First-principles data

CaMg2 (space group P63/mmc), neutral Mg vacancy (6-fold site), 36-atom cell by r²SCAN (remark: doubtful: the result may have an error that comes from the set-up or the analysis) => average displacement of first-nearest-neighbor atoms away from the defect site -0.042 angstrom
ScGe2NbO8 (space group I-4), neutral Ge vacancy (site 1 of 2), 24-atom cell by GGA-PBEsol => average displacement of first-nearest-neighbor atoms away from the defect site 0.103 angstrom, largest host-atom relaxation distance 0.124 angstrom
orthorhombic AgCa (space group Cmcm, No. 63), neutral silver antisite on the calcium site, supercell size: 24 atoms by GGA-PBEsol => average displacement of first-nearest-neighbor atoms away from the defect site -0.139 angstrom, largest host-atom relaxation distance 0.177 angstrom
orthorhombic ordered Sn0.5Ge0.5O2 (space group Cmmm, No. 65), neutral tin vacancy defect, supercell size: 24 atoms by GGA-PBEsol => average displacement of first-nearest-neighbor atoms away from the defect site 0.047 angstrom, largest host-atom relaxation distance 0.156 angstrom
rhombohedral Al2InO6Sc (space group R3, No. 146), neutral indium vacancy defect, supercell size: 40 atoms by GGA-PBEsol => average displacement of first-nearest-neighbor atoms away from the defect site 0.131 angstrom, largest host-atom relaxation distance 0.180 angstrom
hexagonal Cu6IrRh (space group P-6m2, No. 187), neutral copper vacancy defect (site 2 of 2), supercell size: 24 atoms by GGA-PBEsol => average displacement of first-nearest-neighbor atoms away from the defect site -0.024 angstrom, largest host-atom relaxation distance 0.116 angstrom
monoclinic CGe3 (space group P2/m, No. 10), neutral carbon vacancy defect, supercell size: 32 atoms by r²SCAN => average displacement of first-nearest-neighbor atoms away from the defect site 0.255 angstrom, largest host-atom relaxation distance 1.686 angstrom
trigonal Hf2Se6Ti (space group P-3m1, No. 164), neutral selenium vacancy defect (site 1 of 3), supercell size: 36 atoms by PBE+D3(BJ) => average displacement of first-nearest-neighbor atoms away from the defect site 0.013 angstrom, largest host-atom relaxation distance 0.023 angstrom
monoclinic ordered Hf0.25Zr0.75N (space group C2/m, No. 12), neutral zirconium vacancy defect (site 1 of 3), supercell size: 32 atoms by GGA-PBEsol => average displacement of first-nearest-neighbor atoms away from the defect site 0.080 angstrom, largest host-atom relaxation distance 0.111 angstrom
rhombohedral Li4PbRh2Zn (space group R3m, No. 160), neutral zinc antisite on the lithium site (site 4 of 4), supercell size: 32 atoms by GGA-PBEsol => average displacement of first-nearest-neighbor atoms away from the defect site -0.013 angstrom, largest host-atom relaxation distance 0.220 angstrom
hexagonal ordered W0.5Mo0.5Te2 (space group P-6m2, No. 187), neutral molybdenum antisite on the tungsten site, 24-atom supercell at -1.5% (0001) epitaxial strain by rev-vdW-DF2 => average displacement of first-nearest-neighbor atoms away from the defect site -0.004 angstrom, largest host-atom relaxation distance 0.006 angstrom
rhombohedral Cd6Se5Te (space group R3, No. 146), neutral selenium antisite on the cadmium site (site 3 of 4), supercell size: 24 atoms by GGA-PBEsol => average displacement of first-nearest-neighbor atoms away from the defect site 0.041 angstrom, largest host-atom relaxation distance 0.177 angstrom